Simulation summary

Pb3TaZr2O9 [P-3m1]; DFT (r2SCAN); ρ: 8.868 g cm⁻³; average nearest-neighbor distance: 2.199 angstrom; unit cell dimension a: 5.841 angstrom; c-axis length: 7.155 angstrom; average distance from the Zr site to its 6 nearest neighbors: 2.099 angstrom
NiCo6Ge [P-6m2, No. 187], +1.5% equibiaxial strain in (0001), other strain components zero; DFT (r2SCAN); N(E) within ~0.2 eV of EF: 0.790 states/eV per atom; spin polarisation of the electronic states near the Fermi level: -60.73 %; maximum atom-resolved spin moment: 1.849 Bohr magnetons; total energy per atom referenced to zero strain: 7.166 meV per atom; avg. in-plane stress (+ = tension): 6.830 GPa
Ba3Mg4La [P4/mmm, No. 123]; hybrid DFT (HSE06); N(E) within ~0.2 eV of EF: 0.589 states/eV per atom
Cs2TeCl4Br2 [I4/mmm]; OFR2; conduction-band effective mass: 0.53 m0